Calculated properties

* tetragonal Cl5 Cr1 F1 La1 (I4mm, tetragonal): RS-DDH calculated band gap 4.36 eV
* Ti3Pt (Pm-3n), Ta substituting for Ti, 1 in 24: optPBE-vdW (remark: doubtful: it includes the strain energy of another functional's geometry) substitution energy 0.20 eV